Simulation summary

compound	space group	case	functional	result
BeHgZnCdS₄	Cm, No. 8	-	BEEF-vdW	hole mass (harmonic mean over directions) 0.373 m_e
TiMo₃Se₆Te₂	Cm, No. 8	-	rev-vdW-DF2	volume 22 Å³/atom
Zr₃IrCo₂	P-3m1, No. 164	lattice parameters set to Ti₃IrCo₂ values	PBEsol+DMFT	calculated band gap 0.0 eV
BaCo2Ge	P63/mmc	-	r2SCAN meta-GGA	volume 22 Å³/atom